DFT results

r2SCAN run on HfO2 covered by largely disordered PtTi (remark: a learned potential made the glass) finished: work function of the parted electrode = 3.864 eV, unrelaxed work of separation = 4.682 J/m²
r2SCAN run on HfO2 covered by largely disordered Ca3Pd, interfacial oxygen 2 nm⁻² (remark: a learned potential made the glass) finished: work function of the parted electrode = 2.949 eV, unrelaxed work of separation = 3.152 J/m²
r2SCAN run on HfO2 covered by crystalline W3TaN4, interfacial oxygen 4.5 nm⁻² (remark: a learned potential made the glass) finished: work function of the parted electrode = 5.888 eV
r2SCAN run on Al2O3 covered by crystalline NbC (remark: a learned potential made the glass) finished: work function of the parted electrode = 3.702 eV, unrelaxed work of separation = 1.289 J/m²